Computed values

| crystal | symmetry | theory | computed min. direct gap [eV] |
|---|---|---|---|
| KCuF4 | I4/mcm | HSE | 3.44 |